First-principles data

crystal & symmetry & expt. & method & formation enthalpy [eV per atom] \\
\hline
rock-salt AgBr & Fm-3m & formation enthalpy = -100 kJ/mol (NaCl type) & MACE-MPA-0 (machine-learned potential) & -0.45 \\